Relaxed structures from a DFT study of these cases:
- a bilayer of α-In2Se3-type Al2Te3 (fourfold side up) on α-In2Se3-type Al2Te3 (fourfold side down) in AbBcA BaCcB stacking; sites lettered from the bottom, anions in capitals
- a bilayer of α-In2Se3-type Al2Te3 (fourfold side up) on α-In2Se3-type Al2Te3 (fourfold side down) midway between AbBcA BaCcB and AbBcA CbAaC stacking; sites lettered from the bottom, anions in capitals
- a bilayer of α-In2Se3-type Al2Te3 (fourfold side up) on α-In2Se3-type Al2Te3 (fourfold side down) in AbBcA AcBbA stacking; sites lettered from the bottom, anions in capitals
- a bilayer of α-In2Se3-type Al2Te3 (fourfold side up) on α-In2Se3-type Al2Te3 (fourfold side down) sliding from AbBcA BaCcB to AbBcA CbAaC stacking; sites lettered from the bottom, anions in capitals
- a bilayer of α-In2Se3-type Al2Te3 (fourfold side up) on α-In2Se3-type Al2Te3 (fourfold side down) with its upper layer shifted 1/6 of the cell's long diagonal from AbBcA AcBbA stacking; sites lettered from the bottom, anions in capitals
- a bilayer of α-In2Se3-type Al2Te3 (fourfold side up) on α-In2Se3-type Al2Te3 (fourfold side down) with its upper layer shifted 5/12 of the cell's long diagonal from AbBcA AcBbA stacking; sites lettered from the bottom, anions in capitals

They can include metastable forms, forms that only their symmetry keeps from distorting, and reference structures, such as a clean host or a free molecule. Many lattices were held, and may come from another functional.

A free-standing sheet (4 Al and 6 Te atoms), relaxed in r2SCAN+rVV10:
10
Lattice="3.5375 -2.0424 0 3.5375 2.0424 0 0 0 31" pbc="T T F"
Te 0 0 6.492
Al 2.358 0 7.738
Te 2.358 0 10.279
Al 4.717 0 11.976
Te 0 0 13.346
Te 0 0 17.654
Al 4.717 0 19.024
Te 2.358 0 20.721
Al 2.358 0 23.262
Te 0 0 24.508

A free-standing sheet (4 Al and 6 Te atoms), relaxed in r2SCAN+rVV10 with the layers' lateral shift held:
10
Lattice="3.5375 -2.0424 0 3.5375 2.0424 0 0 0 31" pbc="T T F"
Te 0.094 0 6.714
Al 2.45 0 7.959
Te 2.342 0 10.498
Al 4.636 0 12.196
Te 6.985 0 13.566
Te 1.26 0 17.435
Al 5.972 0 18.804
Te 3.556 0 20.501
Al 3.45 0 23.04
Te 1.09 0 24.286

A free-standing sheet (4 Al and 6 Te atoms), relaxed in r2SCAN+rVV10:
10
Lattice="3.5375 -2.0424 0 3.5375 2.0424 0 0 0 31" pbc="T T F"
Te 0 0 6.888
Al 2.358 0 8.133
Te 2.358 0 10.674
Al 4.717 0 12.37
Te 0 0 13.74
Te 2.358 0 17.261
Al 0 0 18.631
Te 4.717 0 20.324
Al 4.717 0 22.867
Te 2.358 0 24.112

A free-standing sheet (4 Al and 6 Te atoms), relaxed in r2SCAN+rVV10 with the layers' lateral shift held:
10
Lattice="3.5375 -2.0424 0 3.5375 2.0424 0 0 0 31" pbc="T T F"
Te 7.033 0 6.866
Al 2.317 0 8.112
Te 2.367 0 10.652
Al 4.752 0 12.347
Te 0.04 0 13.717
Te 2.922 0 17.284
Al 0.566 0 18.654
Te 5.301 0 20.347
Al 5.334 0 22.888
Te 2.976 0 24.133

A free-standing sheet (4 Al and 6 Te atoms), relaxed in r2SCAN+rVV10 with the layers' lateral shift held:
10
Lattice="3.5375 -2.0424 0 3.5375 2.0424 0 0 0 31" pbc="T T F"
Te 7.065 0 6.812
Al 2.349 0 8.058
Te 2.36 0 10.6
Al 4.724 0 12.295
Te 0.01 0 13.665
Te 3.548 0 17.335
Al 1.187 0 18.705
Te 5.897 0 20.4
Al 5.886 0 22.942
Te 3.528 0 24.188

A free-standing sheet (4 Al and 6 Te atoms), relaxed in rev-vdW-DF2:
10
Lattice="3.5458 -2.0472 0 3.5458 2.0472 0 0 0 32" pbc="T T F"
Te 0 0 7.004
Al 2.364 0 8.272
Te 2.364 0 10.836
Al 4.728 0 12.528
Te 0 0 13.917
Te 0 0 18.083
Al 4.728 0 19.472
Te 2.364 0 21.164
Al 2.364 0 23.728
Te 0 0 24.996

A free-standing sheet (4 Al and 6 Te atoms), relaxed in rev-vdW-DF2 with the layers' lateral shift held:
10
Lattice="3.5458 -2.0472 0 3.5458 2.0472 0 0 0 32" pbc="T T F"
Te 0.126 0 7.224
Al 2.488 0 8.493
Te 2.338 0 11.051
Al 4.623 0 12.75
Te 6.972 0 14.139
Te 1.287 0 17.862
Al 6.008 0 19.251
Te 3.576 0 20.948
Al 3.43 0 23.507
Te 1.064 0 24.776

A free-standing sheet (4 Al and 6 Te atoms), relaxed in rev-vdW-DF2:
10
Lattice="3.5458 -2.0472 0 3.5458 2.0472 0 0 0 32" pbc="T T F"
Te 0 0 7.4
Al 2.364 0 8.669
Te 2.364 0 11.232
Al 4.728 0 12.925
Te 0 0 14.315
Te 2.364 0 17.686
Al 0 0 19.077
Te 4.728 0 20.766
Al 4.728 0 23.331
Te 2.364 0 24.599

A free-standing sheet (4 Al and 6 Te atoms), relaxed in rev-vdW-DF2 with the layers' lateral shift held:
10
Lattice="3.5458 -2.0472 0 3.5458 2.0472 0 0 0 32" pbc="T T F"
Te 7.031 0 7.367
Al 2.304 0 8.635
Te 2.378 0 11.197
Al 4.778 0 12.891
Te 0.056 0 14.281
Te 2.921 0 17.72
Al 0.56 0 19.11
Te 5.31 0 20.801
Al 5.355 0 23.365
Te 2.992 0 24.633

A free-standing sheet (4 Al and 6 Te atoms), relaxed in rev-vdW-DF2 with the layers' lateral shift held:
10
Lattice="3.5458 -2.0472 0 3.5458 2.0472 0 0 0 32" pbc="T T F"
Te 7.078 0 7.326
Al 2.351 0 8.594
Te 2.367 0 11.158
Al 4.738 0 12.85
Te 0.013 0 14.24
Te 3.559 0 17.76
Al 1.192 0 19.15
Te 5.913 0 20.842
Al 5.896 0 23.406
Te 3.532 0 24.674

A free-standing sheet (4 Al and 6 Te atoms), relaxed in optB86b-vdW:
10
Lattice="3.5416 -2.0448 0 3.5416 2.0448 0 0 0 32" pbc="T T F"
Te 0 0 7.006
Al 2.361 0 8.276
Te 2.361 0 10.839
Al 4.722 0 12.53
Te 0 0 13.919
Te 0 0 18.081
Al 4.722 0 19.47
Te 2.361 0 21.161
Al 2.361 0 23.724
Te 0 0 24.994

A free-standing sheet (4 Al and 6 Te atoms), relaxed in optB86b-vdW with the layers' lateral shift held:
10
Lattice="3.5416 -2.0448 0 3.5416 2.0448 0 0 0 32" pbc="T T F"
Te 0.122 0 7.222
Al 2.481 0 8.492
Te 2.335 0 11.049
Al 4.621 0 12.746
Te 6.969 0 14.136
Te 1.282 0 17.865
Al 5.998 0 19.255
Te 3.572 0 20.95
Al 3.429 0 23.508
Te 1.066 0 24.778

A free-standing sheet (4 Al and 6 Te atoms), relaxed in optB86b-vdW:
10
Lattice="3.5416 -2.0448 0 3.5416 2.0448 0 0 0 32" pbc="T T F"
Te 0 0 7.399
Al 2.361 0 8.67
Te 2.361 0 11.232
Al 4.722 0 12.923
Te 0 0 14.313
Te 2.361 0 17.687
Al 0 0 19.079
Te 4.722 0 20.767
Al 4.722 0 23.33
Te 2.361 0 24.6

A free-standing sheet (4 Al and 6 Te atoms), relaxed in optB86b-vdW with the layers' lateral shift held:
10
Lattice="3.5416 -2.0448 0 3.5416 2.0448 0 0 0 32" pbc="T T F"
Te 7.024 0 7.365
Al 2.303 0 8.636
Te 2.376 0 11.196
Al 4.771 0 12.889
Te 0.054 0 14.279
Te 2.919 0 17.722
Al 0.56 0 19.112
Te 5.304 0 20.802
Al 5.348 0 23.364
Te 2.987 0 24.635

A free-standing sheet (4 Al and 6 Te atoms), relaxed in optB86b-vdW with the layers' lateral shift held:
10
Lattice="3.5416 -2.0448 0 3.5416 2.0448 0 0 0 32" pbc="T T F"
Te 7.07 0 7.325
Al 2.348 0 8.595
Te 2.364 0 11.158
Al 4.732 0 12.848
Te 0.013 0 14.239
Te 3.555 0 17.761
Al 1.191 0 19.152
Te 5.906 0 20.842
Al 5.89 0 23.405
Te 3.528 0 24.675

A free-standing sheet (4 Al and 6 Te atoms), relaxed in LDA:
10
Lattice="3.4945 -2.0176 0 3.4945 2.0176 0 0 0 31" pbc="T T F"
Te 0 0 6.606
Al 2.33 0 7.864
Te 2.33 0 10.401
Al 4.659 0 12.062
Te 0 0 13.439
Te 0 0 17.561
Al 4.659 0 18.938
Te 2.33 0 20.599
Al 2.33 0 23.136
Te 0 0 24.394

A free-standing sheet (4 Al and 6 Te atoms), relaxed in LDA with the layers' lateral shift held:
10
Lattice="3.4945 -2.0176 0 3.4945 2.0176 0 0 0 31" pbc="T T F"
Te 0.094 0 6.823
Al 2.422 0 8.081
Te 2.307 0 10.615
Al 4.583 0 12.278
Te 6.902 0 13.656
Te 1.24 0 17.344
Al 5.893 0 18.722
Te 3.518 0 20.384
Al 3.412 0 22.919
Te 1.081 0 24.177

A free-standing sheet (4 Al and 6 Te atoms), relaxed in LDA:
10
Lattice="3.4945 -2.0176 0 3.4945 2.0176 0 0 0 31" pbc="T T F"
Te 0 0 7.045
Al 2.33 0 8.303
Te 2.33 0 10.84
Al 4.659 0 12.501
Te 0 0 13.881
Te 2.33 0 17.12
Al 0 0 18.501
Te 4.659 0 20.158
Al 4.659 0 22.696
Te 2.33 0 23.955

A free-standing sheet (4 Al and 6 Te atoms), relaxed in LDA with the layers' lateral shift held:
10
Lattice="3.4945 -2.0176 0 3.4945 2.0176 0 0 0 31" pbc="T T F"
Te 6.931 0 7.008
Al 2.272 0 8.266
Te 2.346 0 10.802
Al 4.707 0 12.463
Te 0.053 0 13.843
Te 2.884 0 17.158
Al 0.557 0 18.538
Te 5.234 0 20.196
Al 5.272 0 22.734
Te 2.943 0 23.992

A free-standing sheet (4 Al and 6 Te atoms), relaxed in LDA with the layers' lateral shift held:
10
Lattice="3.4945 -2.0176 0 3.4945 2.0176 0 0 0 31" pbc="T T F"
Te 6.972 0 6.963
Al 2.313 0 8.221
Te 2.334 0 10.758
Al 4.672 0 12.418
Te 0.016 0 13.797
Te 3.51 0 17.203
Al 1.178 0 18.582
Te 5.829 0 20.242
Al 5.808 0 22.779
Te 3.478 0 24.037

A free-standing sheet (4 Al and 6 Te atoms), relaxed in r2SCAN+rVV10 with the layers' lateral shift held:
10
Lattice="3.5375 -2.0424 0 3.5375 2.0424 0 0 0 31" pbc="T T F"
Te 3.529 1.969 6.785
Al 2.35 -0.072 8.031
Te 2.359 0.013 10.57
Al 4.723 0.063 12.267
Te 3.547 -1.974 13.636
Te 3.547 0.442 17.364
Al 1.186 0.447 18.733
Te 5.896 0.497 20.43
Al 5.888 0.582 22.969
Te 3.529 0.584 24.215
